Ni3SnN (space group No. 221) | GGA-PBEsol | atomic volume 11.4 Å³ per atom
Ta4Mo (space group No. 87) | PET-OMAD-S (machine-learned potential) | atomic volume 17.2 Å³ per atom